HISS predicts that Sc2HfZr3Zn6 [I4mm] (-2% biaxial strain in the (001) plane) has a DOS near E_F (about ±0.4 eV) of 0.469 states/eV per atom.